{"compound": "ramsdellite TiO2", "space_group": "Pnma", "system": "Ca substituting for Ti, 12.5% Ca", "method": "r2SCAN", "total spin moment per cell [Bohr magnetons]": 2, "maximum spin magnetic moment on a single atom [Bohr magnetons]": 0.759}
{"compound": "LiAgGa2S4", "space_group": "I-4", "method": "PBEsol", "average high-frequency dielectric constant": 6.130, "n_avg (long-wavelength limit, mean over directions)": 2.476}
{"compound": "Sr2Ag3In6", "space_group": "P31m", "system": "neutral Sr-site vacancy, 33-atom supercell", "method": "HSE06", "mean density of states in a window of roughly ±0.4 eV centred on EF [states/eV per atom]": 0.358}
{"compound": "TiV2NiSi2", "space_group": "R-3m", "method": "LDA", "mean density of states in a window of roughly ±0.4 eV centred on EF [states/eV per atom]": 1.105}